* the reaction Ir(cyclo[C(CH2)CHCHCHCH])(chd)* → Ir(chd)* + cyclo[C(CH2)CHCHCHCH]* on Ir(100), chd: 1,3-cyclohexadiene: harmonic transition-state theory on RPBE//rev-vdW-DF2 (remark: an adsorbate's ring lies on the surface, and has nearly left its metal; the barrier may be far too high, as the path may not begin at the reactant's lowest pose) log10 of the forward rate constant in s⁻¹ (200 °C) -1.8, log10 of the forward rate constant in s⁻¹ (300 °C) 0.6, log10 of the forward rate constant in s⁻¹ (400 °C) 2.3
* reaction Ru(cymene)(chd)* → Ru(cyclo[CH2CHCHCHCHCH])(cymene)* + H* on Ru(0001) precovered with 5.0 O per nm², 1.59 nm² cell, chd: 1,3-cyclohexadiene, cymene: p-cymene: harmonic transition-state theory on RPBE//rev-vdW-DF2 (remark: may be too fast, as any rise to the separated fragments isn't counted; the reactant is unbound in this method, so this means little) log10 of the forward rate constant in s⁻¹ (200 °C) 2.8, log10 of the forward rate constant in s⁻¹ (300 °C) 4.6, log10 of the forward rate constant in s⁻¹ (400 °C) 5.9
* elementary step HCOOH* → CHOH* + O* on I-covered Mo(110) with 5.3 preadsorbed I atoms per nm², slab cell with a surface area of 1.12 nm²: harmonic transition-state theory on optB88-vdW//rev-vdW-DF2 (remark: the same calculation in rev-vdW-DF2 missed its lab check on clean surfaces' barriers) log10 of the forward rate constant in s⁻¹ (200 °C) 11.8, log10 of the forward rate constant in s⁻¹ (300 °C) 12.1, log10 of the forward rate constant in s⁻¹ (400 °C) 12.3, log10 of the backward rate constant in s⁻¹ (300 °C, per site at unit coverages) 2.6
* the reaction Rh(CH2CHCHCH2)(Cp)* → Rh(cyclo[CCHCHCHCH])(CH2CHCHCH2)* + H* on Rh(211) precovered with 1.7 (Cp) per nm², 1.78 nm² cell: harmonic transition-state theory on optB88-vdW//rev-vdW-DF2 (remark: the same calculation in rev-vdW-DF2 missed its lab check on clean surfaces' barriers; the layer rearranges into a higher form than its reference, and a lower one may exist; the search may have missed a lower arrangement of the layer; may be too fast, as any rise to the separated fragments isn't counted) log10 of the forward rate constant in s⁻¹ (200 °C) 7.9, log10 of the forward rate constant in s⁻¹ (300 °C) 8.8, log10 of the forward rate constant in s⁻¹ (400 °C) 9.4, log10 of the reaction probability per collision from the gas (300 °C, if the layer doesn't block it) 0.0